Calculated properties

Calculations on SmMn4Al8 (I4/mmm) with r²SCAN+DMFT at 600 K with a fixed double counting yield a sensitivity of the electrical resistivity to a factor-of-ten decrease in the assumed scattering rate of 23 %, a thermoelectric power factor S²σ of the paramagnetic phase at 600 K from DMFT of 0.1 μW/(cm K²) and a paramagnetic-state electron thermal conductivity at 600 K from dynamical mean-field theory of 12.0 W/(m·K).

Calculations on ZrFeAl (Amm2) with r²SCAN+DMFT at 600 K with a fixed double counting yield a sensitivity of the electrical resistivity to a factor-of-ten decrease in the assumed scattering rate of 17 % and an electronic thermal conductivity at 600 K from DMFT of 11.2 W/(m·K).

Calculations on ScMn6Sn4Ge2 (scandium manganese tin germanide) (P6/mmm) with r²SCAN+DMFT at 600 K with a fixed double counting yield a sensitivity of the electrical resistivity to a factor-of-ten decrease in the assumed scattering rate of 1 %, a thermoelectric power factor S²σ of the paramagnetic phase at 600 K from DMFT of 0.1 μW/(cm K²) and an electronic thermal conductivity at 600 K from DMFT of 6.36 W/(m·K).

Calculations on the Mn-Os compound Mn3Os13 (Amm2) with r²SCAN+DMFT at 600 K with a fixed double counting yield a sensitivity of the electrical resistivity to a factor-of-ten decrease in the assumed scattering rate of 53 %.

With r²SCAN+DMFT at 600 K with a fixed double counting, we obtain for Hf3Mn2Ga6 (Pmmn) a sensitivity of the electrical resistivity to a factor-of-ten decrease in the assumed scattering rate of 4 %, a thermoelectric power factor S²σ of the paramagnetic phase at 600 K from DMFT of 0.0 μW/(cm K²) and a paramagnetic-state electron thermal conductivity at 600 K from dynamical mean-field theory of 8.1 W/(m·K).

Calculations on Fe4CoB2P (I4/mcm) with r²SCAN+DMFT at 600 K with a fixed double counting yield a sensitivity of the electrical resistivity to a factor-of-ten decrease in the assumed scattering rate of 16 % and a paramagnetic-state electron thermal conductivity at 600 K from dynamical mean-field theory of 13.0 W/(m·K).

Calculations on TbFe2Ge2 (I4/mmm) with r²SCAN+DMFT at 600 K with a fixed double counting yield a sensitivity of the electrical resistivity to a factor-of-ten decrease in the assumed scattering rate of 16 % and a paramagnetic-state electron thermal conductivity at 600 K from dynamical mean-field theory of 8.2 W/(m·K).

With r²SCAN+DMFT at 600 K with a fixed double counting, we obtain for the Zr-Ti-Ga compound Zr3Ti2Ga3 (P63/mcm) a sensitivity of the electrical resistivity to a factor-of-ten decrease in the assumed scattering rate of 78 %.